According to DFT (r2SCAN), O-vacancy defect near the interface of an amorphous HfO2 film on amorphous InGaZn4O7 (2.7 Å into the a-InGaZn4O7 from interface 1) (remark: one site in one model; one charge is only metastable; includes a wider rearrangement of the stack; a lower structure may be missing; the same calculation in HSE06 missed its lab check) has a Fermi level above the amorphous InGaZn4O7 VBM at which charge states +2 and +1 have equal formation energy of 2.58 eV.

At the TASK level, an O vacancy near the interface of amorphous Al2O3 on amorphous InGaZn4O7 (2.2 Å into the amorphous InGaZn4O7 from interface 1, at a site bonded to 4 Zn) (remark: one site in one model; a metastable level in HSE06; the glass itself may hold the carrier; the same calculation in HSE06 missed its lab check) shows a Fermi level above the amorphous InGaZn4O7 VBM at which charge states +1 and 0 have equal formation energy of 0.60 eV.